Computed values

Crystal; Space group; Method; Calculated band gap [eV]
Ag₃Pt₄Ir; P3m1, trigonal; DFT (r2SCAN); 0.0